First-principles data

Crystal & Space group & Case & Functional & Remark & Result \\
\hline
gas-phase dissociative ionization e⁻ + P(NEt2)2(OH) → P(NEt2)2 + OH⁺ + 2 e⁻ & - & - & r2SCAN-D4//ωB97X-D3(BJ) & not checked against measurements & thermochemical threshold E_th(0 K) 16.92 eV \\
4H-SiC (P63mc) at a substitutional S doping level of 7.6×10²⁰/cm³ (1.56% of C lattice sites) & - & periodic dopant array (neutral), hexagonal site, first shell 4 Si, lattice not relaxed for doping (undoped r2SCAN), Cs point group at the site, without SOC & LAK on r2SCAN geometries & not checked against measurements; another form is close in energy, and other methods may prefer it & doping-induced valence band edge shift (aligned at the host cores) -0.025 eV; unfolded spectral weight of the valence band maximum 96 %; percentage contribution of sulfur to the valence band maximum (VBM) 1.3 %; dopant-induced CB edge shift (host-core reference) -0.051 eV; fraction of spectral weight preserved at the conduction band edge 74 %; atom-projected weight of S at the conduction band edge E_C 2.1 % \\
SiHCl3 adsorbed on Si-terminated C54-TiSi2(111) precovered with 3.9 (Cp) per nm² & - & periodic surface cell of 1.82 square nanometres & rev-vdW-DF2 & this method missed its lab check on clean surfaces; the layer has a lower arrangement that the search missed & adsorption energy, with more negative values meaning stronger binding -0.38 eV \\
amorphous SiO2 with 4.1×10¹⁴ F atoms/cm² & - & etch step (*O)SiF3 + CF3(g) → *O• + SiF3(CF3)(g) (CF3• breaking the last Si-O back bond, from the Si side; once the site has reacted with 2 HF), four-coordinate silicon site, initial bond distances 1.56, 1.57 and 1.57 Å to fluorine and 1.60 Å to oxygen, 1.45 nm² cell & HSE06-D3(BJ)//r2SCAN+rVV10 with a CCSD(T) cluster correction & not checked against measurements; one patch of a glass that a learned potential made; one site of one small amorphous model; the surface is metastable, as it has a lower form & initial-state adsorption energy E_ads (negative values indicate binding) -0.13 eV \\
SiH2I2 adsorbed at 4.0 N(CH3)2 nm⁻² precoverage on the Si-terminated tetragonal MoSi2(112) surface & - & periodic surface cell of 1.24 square nanometres & r2SCAN+rVV10//rev-vdW-DF2 & the same calculation in rev-vdW-DF2 missed its lab check on clean surfaces & adsorption energy, with more negative values meaning stronger binding -0.43 eV; change in adsorption energy relative to the clean surface (positive = weaker binding) 0.21 eV \\
AlH(CH3)2* → Al(CH3)2* + H* on Cl-precovered Al/Ir-terminated IrAl(110) (7.8 Cl/nm²) & - & periodic surface cell of 1.02 square nanometres & RPBE//rev-vdW-DF2 & the saddle has no imaginary mode on a rigid slab; the layer rearranges into a higher form than its reference, and a lower one may exist; any barrier to entering the layer is left out; the saddle is mainly another motion than the bond's breaking & transition-state energy relative to the gas-phase reactant -0.46 eV \\
amorphous GaZnO_x (Ga/Zn = 1/5) & - & O atom (neighbours Ga at 1.85 Å (which has 4 O), Zn at 1.94 Å (4 O), Zn at 1.99 Å (4 O); 2.36 Å from the defect) at an O vacancy (charge +2; the missing O was bonded to 1 Ga and 2 Zn; nearest metals Zn at 2.0 Å, Zn at 2.7 Å, Ga at 2.7 Å, Zn at 2.8 Å and Zn at 3.0 Å) & LAK with a full core hole on r2SCAN geometries & such values missed their lab check; a learned potential made the glass; includes a lasting rearrangement of the glass & O K-edge XANES onset shift (same atom, with defect minus without) -0.17 eV; shift in the center of gravity of the O K-edge absorption relative to the same atom without the defect 0.14 eV \\
[Y(C2H3O2)(OH)(H2O)5]⁺(aq) & - & distorted dodecahedral, singlet, ligand bound by 2 carboxyl O; ligand, in any protonation state: acetate & ωB97M-V/SMD//B3LYP-D4 with no outer waters & - & intrinsic atomic orbital (IAO) charge of the Y atom 1.40 e; q_IAO(OAc) -0.64 e; ⟨q_IAO⟩ of the H₂O ligands 0.17 e; partial charge on the hydroxide ligand from intrinsic atomic orbital analysis -0.58 e; q_IAO(most positive H) 0.432 e \\
amorphous InGaO_x (In/Ga = 1/1) & - & O atom (bonded to 3 In and 1 Ga; 3.21 Å from the defect) at an O vacancy holding one H (charge +1; as H on metal; the missing O was bonded to 2 In and 2 Ga; nearest metals Ga at 1.6 Å, In at 2.2 Å, In at 2.3 Å, Ga at 2.6 Å and Ga at 3.6 Å) & HSE06 on r2SCAN geometries & such values missed their lab check; a learned potential made the glass & ¹⁷O quadrupolar coupling constant C_Q -2.98 MHz \\
rutile SnO2 & P4_2/mnm, No. 136 & Mg_Sn, spin state with total moment 1 μB for defect charge -1 and 0 μB for defect charge -2 & DD-r2SCAN & the carrier changes its orbital on the way; such barriers missed their lab check, and real ones can be far lower & classical electron capture barrier at charge -1 from the configuration coordinate diagram 0.10 eV; Marcus barrier for electron capture in charge state -1 0.15 eV; Marcus barrier for hole capture in charge state -2 0.08 eV \\
amorphous GaZnO_x (Ga/Zn = 2/1) & - & Ga atom (bonded to 4 O; 3.73 Å from the defect) (the lower in coupling of 2 such) at an O vacancy holding one H (charge -1; as H on metal; the missing O was bonded to 3 Ga; nearest metals Ga at 1.6 Å, Ga at 1.7 Å, Ga at 2.2 Å, Zn at 3.3 Å and Ga at 3.5 Å) & r²SCAN & such values missed their lab check; a learned potential made the glass; metals trap two of the electrons & ⁷¹Ga C_Q -12.8 MHz; electric field gradient asymmetry parameter 0.53 \\
amorphous InZnO_x (In/Zn = 5/1) & - & nearest metal to an H on metal at interstitial H (charge -1) & r2SCAN ΔSCF & not checked against measurements; a learned potential made the glass; without the cell's charged background, about 0.2 eV higher per unit of positive charge; some sites aren't minima in HSE06; some sites include a lasting rearrangement of the glass; most sites probably have a lower form & site-averaged In 3d CLS (25 In sites, site BE minus mean In BE in the defect-free film) -0.10 eV; In 3d CLS (min. of 25 In sites, site BE minus average In BE in the defect-free film) -0.77 eV; shift in In 3d core-electron binding energy (ΔCEBE) from the In average of the film without defects, maximum of 25 indium sites 0.30 eV; chemical shift of the In 3d binding energy with respect to its average in the defect-free film, averaged over the 6 In atoms bound to 4 O and 1 H -0.12 eV; chemical shift of the In 3d binding energy with respect to its average in the defect-free film, averaged over the 18 In atoms bound to 5 O and 1 H -0.09 eV \\
gaseous Co(SiHCl2)(acac) & - & acac: acetylacetonate & ωB97X-D3(BJ) & - & dipole moment 6.98 D \\
reaction Si2H6* → 2 SiH3* on Si-terminated IrSi(011) (axes b < a < c) precovered with 5.1 F per nm² & - & periodic surface cell of 1.57 square nanometres & harmonic transition-state theory on r2SCAN+rVV10//rev-vdW-DF2 & the same calculation in rev-vdW-DF2 missed its lab check on clean surfaces' barriers; only an estimate, as no saddle converged; further bonds break past the saddle & base-10 logarithm of the per-site reverse rate constant in s⁻¹ at 300 °C and unit coverages -17.0 \\
zincblende GaP & F-43m, No. 216 & Cd_Ga-v_P associate, lowest-energy structure taken separately for each charge & HSE06 & not checked against measurements & lowest principal value of the elastic dipole tensor for q = -1, E_F = E_VBM (positive = expansive) -11.9 eV; elastic dipole tensor, middle principal component, q = -1, E_F at VBM, positive if the defect expands the lattice -8.0 eV; P_max(q = -1, E_F = E_VBM), largest eigenvalue of the elastic dipole tensor (positive = expansion) 0.1 eV \\
gaseous Cr(CO)4(OH2) & - & name: aquatetracarbonylchromium & binary-encounter-Bethe (BEB) theory on G0W0 levels//ωB97X-D3(BJ) & not checked against measurements & peak value of the total electron ionisation cross-section Q_ion 19.9 Å²; energy of the electron-impact ionisation cross-section maximum 92 eV \\